Q: What does SevenNet-0 (machine-learned potential) give for Si$_2$Sb$_3$AsO$_{14}$ in P3 (remark: doubtful: the cell and its end members may not have kept one structure)?
A: The alloy formation enthalpy from the P63/m parent compounds SiSb$_2$O$_7$ and SiAs$_2$O$_7$ is 5.264 meV atom⁻¹.